DFT results

Crystal & Symmetry & System & Method & Result \\
\hline
NbW3Si8 & Cmmm & -1% uniaxial strain along [010] & PBEsol & d$_{max}$ from Si to its first coordination shell 2.644 angstrom; mean strain normal to the load axis 0.207 % \\
monoclinic ordered Sn$_{0.25}$Si$_{0.25}$Ge$_{0.5}$ & Cm, No. 8 & +2% biaxial strain in the (001) plane & r²SCAN & d$_{max}$ from Si to its first coordination shell 2.485 angstrom; (001) out-of-plane strain -1.202 % \\
orthorhombic SnSi$_2$O$_6$ & C222, No. 21 & -1.2% uniaxial strain along [010] & PBEsol & d$_{max}$ from Si to its first coordination shell 1.623 angstrom; mean strain normal to the load axis 0.383 % \\
monoclinic SnHfSi$_2$O$_8$ & P2, No. 3 & -1% biaxial strain in the (010) plane & PBE & d$_{max}$ from Si to its first coordination shell 1.886 angstrom; (010) out-of-plane strain 0.965 % \\
monoclinic ordered NiGe$_{0.5}$Si$_{0.5}$ & P2$_1$/m, No. 11 & -2% uniaxial strain along [010] & PBE & d$_{max}$ from Si to its first coordination shell 2.403 angstrom; mean strain normal to the load axis 0.850 % \\
RuCoNi2Si8 & P2/m & -1.5% biaxial strain in the (001) plane & PBE & d$_{max}$ from Si to its first coordination shell 2.985 angstrom; (001) out-of-plane strain 1.458 % \\
orthorhombic nickel monosilicide & Pnma, No. 62 & +1% biaxial strain in the (001) plane & PBEsol & d$_{max}$ from Si to its first coordination shell 2.690 angstrom; (001) out-of-plane strain -1.067 % \\
ZrSi2O6 & C222 & - & PBEsol & d$_{max}$ from Si to its first coordination shell 1.627 angstrom \\
Hf3SiO8 & Immm & -1.6% uniaxial strain along [010] & PBEsol & d$_{max}$ from Si to its first coordination shell 1.918 angstrom; mean strain normal to the load axis 0.203 % \\
monoclinic ordered Zr$_{0.25}$Ti$_{0.75}$WSi$_2$ & Pm, No. 6 & -0.75% uniaxial strain along [100] & PBE & d$_{max}$ from Si to its first coordination shell 3.019 angstrom; mean strain normal to the load axis 0.244 % \\
monoclinic NiCo$_3$RuSi$_{10}$ & Cm, No. 8 & at 12 GPa & r²SCAN & d$_{max}$ from Si to its first coordination shell 2.884 angstrom; ΔV/V -5.371 % \\
orthorhombic ordered Ge$_{0.125}$Si$_{0.875}$ & Cmm2, No. 35 & at 4.5 GPa & PBE & d$_{max}$ from Si to its first coordination shell 2.413 angstrom; ΔV/V -5.053 % \\
monoclinic ordered Sn$_{0.5}$Si$_{0.5}$Ge$_4$C & Cm, No. 8 & -0.8% biaxial strain in the (010) plane & PBEsol & d$_{max}$ from Si to its first coordination shell 1.883 angstrom; (010) out-of-plane strain 0.469 % \\
orthorhombic titanium monosilicide (TiSi) & Cmmm, No. 65 & -1.2% biaxial strain in the (100) plane & PBEsol & d$_{max}$ from Si to its first coordination shell 2.766 angstrom; (100) out-of-plane strain 1.486 % \\
orthorhombic Ti$_3$WSi$_4$ & Pmm2, No. 25 & +1% biaxial strain in the (010) plane & PBEsol & d$_{max}$ from Si to its first coordination shell 3.001 angstrom; (010) out-of-plane strain -0.732 % \\
orthorhombic W$_3$Ge$_2$Si$_4$ & Fmm2, No. 42 & +1.6% biaxial strain in the (010) plane & r²SCAN & d$_{max}$ from Si to its first coordination shell 2.760 angstrom; (010) out-of-plane strain -0.530 % \\